Compound & Symmetry & Theory & Adsorption energy of H by RPBE [eV] & Adsorption energy of OH by RPBE [eV] & Adsorption energy of H less that of OH by RPBE [eV] \\
\hline
Pt7Ti (114) surface & I4/mmm, tetragonal & RPBE & -0.41 & -0.537 & 0.13 \\